Simulation summary

According to HSE06+D3(BJ), Hf4TiS5Se5 (P3m1) (+2% biaxial strain in the (0001) plane, other dimensions held) has a calculated minimum direct band gap of 0.943 eV.

At the HSE06+D3 level, C14H24Si2 (C2/m) (at 2 GPa) shows a calculated minimum direct band gap of 5.612 eV and a hole effective mass (harmonic mean over directions) of 2.228 m₀.

At the LDA level, CaZrTeO6 (P312) shows a calculated minimum direct band gap of 2.728 eV.

At the GW (G₀W₀@r²SCAN) level, MgCd4SeTe4 (R3m) shows a calculated minimum direct band gap of 1.480 eV.

At the HSE06 level, CsAlSe2O8 (P-3m1) (at 8 GPa) shows a calculated minimum direct band gap of 5.492 eV and a 50th-percentile optical transition energy of 13.68 eV.

At the HSE06+D3(BJ) level, C12H10P2Te2 (P1) shows a calculated minimum direct band gap of 1.611 eV.

According to r2SCAN, Li2HfF6 (P-31m) (at 3 GPa) has a calculated minimum direct band gap of 8.443 eV.

According to HSE06, ilmenite-type ZnGeO3 (R-3) (+1.5% shear strain between [1-100] and [0001]) has a calculated minimum direct band gap of 4.599 eV, a strain energy E_s of 0.265 meV per atom and a shear stress of 0.458 GPa.